First-principles data

Task: estimate the r²SCAN result for interstitial O next to interstitial O in alpha-Al2O3 (space group R-3c) (charge -2, atom: O with 4 Al at 1.86 to 1.91 Å and 5 O at 2.22 to 2.39 Å, part of the defect).
Answer: ground-state Bader charge of O -1.65 e and Δq<sub>Bader</sub>(O) relative to the pristine bulk 0.02 e